Calculated properties

r2SCAN meta-GGA run on ZnCa2SO6 [R-3] finished: mean electron mass = 0.52 electron masses
r2SCAN meta-GGA run on ScSbSTe2 [Imm2] finished: density of states within about 0.2 eV of the Fermi level = 0.366 states/eV per atom
r2SCAN meta-GGA run on ZrHf [P-6m2], +3% biaxial (0001) strain at constant perpendicular cell length finished: lowest optical phonon at the zone centre (negative if imaginary) = 96.56 cm⁻¹
rVV10 run on C6H22Br4N2Sn [P-1], under 4 GPa finished: lowest optical phonon at the zone centre (negative if imaginary) = 42.18 cm⁻¹
DFT (PBEsol) run on Bi3Ga3Au4 [P3m1] finished: volume = 23.0 Å³ per atom
HSE06 hybrid DFT run on Sn4C2TeSe [P-6m2], under 9 GPa finished: volume = 18.3 Å³ per atom
DFT (PBEsol) run on FeAcNaH6 [P3m1] finished: shear modulus (Hill average) = 30.09 GPa, Young's modulus (Hill average) = 77.12 GPa, elastic constant C11 = 132.3 GPa, elastic constant C12 = 37.27 GPa, elastic constant C13 = 28.92 GPa
DFT (PBEsol) run on MoV2TaO6 [R3], -1.6% (0001) biaxial strain (remark: doubtful: the cells may differ in a second way, such as a distortion that only some of them made, so their differences needn't come from the stated change) finished: net moment = 0.30 μB per atom
rVV10 run on GaIn7Se5S3 [P3m1] finished: volume = 28.9 Å³ per atom
rVV10 run on Cu2Te3 [R-3m] finished: energy of formation = 0.05 eV per atom
HSE06 hybrid DFT run on Zn4Hg4SeSTe6 [P1], +3.6% (001) biaxial strain finished: theoretical smallest direct gap = 0.419 eV
DFT (PBEsol) run on Ge4Sn2S3Se3 [Cm] finished: energy of formation = -0.31 eV per atom